Mg$_2$VI$_6$ (magnesium vanadium iodide) (P$\bar{3}$1m) by rVV10 → C$_{44}$ 6.45 GPa, maximum atom-resolved spin moment 2.720 μB, Poisson's ratio (Voigt–Reuss–Hill average) 0.276
Mg-Ag-Cu compound MgAg$_2$Cu (I4/mmm) by PET-MAD-S 1.6 (machine-learned potential) → C$_{44}$ 56.84 GPa, Poisson's ratio (Voigt–Reuss–Hill average) 0.325, aggregate compressional wave velocity V$_P$ 4.006 km s⁻¹, S-wave velocity of the polycrystalline material 2.038 km s⁻¹, Debye temperature from elastic wave velocities 270.2 K
YScPt (P-62m) by PET-OMAD-S (machine-learned potential) → C$_{44}$ 33.48 GPa, Poisson's ratio (Voigt–Reuss–Hill average) 0.355, aggregate compressional wave velocity V$_P$ 3.957 km s⁻¹, S-wave velocity of the polycrystalline material 1.876 km s⁻¹, Debye temperature from elastic wave velocities 224.9 K
Zn5SSe2Te2 (I-4m2) by PET-OMAD-S (machine-learned potential) → C$_{44}$ 36.49 GPa, Poisson's ratio (Voigt–Reuss–Hill average) 0.299, aggregate compressional wave velocity V$_P$ 4.189 km s⁻¹, S-wave velocity of the polycrystalline material 2.245 km s⁻¹, Debye temperature from elastic wave velocities 259.4 K
Tl$_2$InTiCl$_6$ (thallium indium titanium chloride) (R$\bar{3}$) by MACE-MPA-0 (machine-learned potential) → C$_{44}$ 6.45 GPa, Poisson's ratio (Voigt–Reuss–Hill average) 0.373, aggregate compressional wave velocity V$_P$ 2.351 km s⁻¹, S-wave velocity of the polycrystalline material 1.059 km s⁻¹, Debye temperature from elastic wave velocities 112.8 K
Ti-Pd compound TiPd$_7$ (I4/mmm) by PET-OMAD-S (machine-learned potential) → C$_{44}$ 93.07 GPa, Poisson's ratio (Voigt–Reuss–Hill average) 0.345, aggregate compressional wave velocity V$_P$ 4.984 km s⁻¹, S-wave velocity of the polycrystalline material 2.424 km s⁻¹, Debye temperature from elastic wave velocities 332.5 K
V$_2$RhC (vanadium rhodium carbide) (R3m) by MACE-MPA-0 (machine-learned potential) → C$_{44}$ 60.01 GPa, Poisson's ratio (Voigt–Reuss–Hill average) 0.326, aggregate compressional wave velocity V$_P$ 6.394 km s⁻¹, S-wave velocity of the polycrystalline material 3.250 km s⁻¹, Debye temperature from elastic wave velocities 475.4 K
Mn-Fe-Co compound MnFeCo$_2$ (P4/mmm) by PET-OMat-S (machine-learned potential) → C$_{44}$ 115.4 GPa, Poisson's ratio (Voigt–Reuss–Hill average) 0.262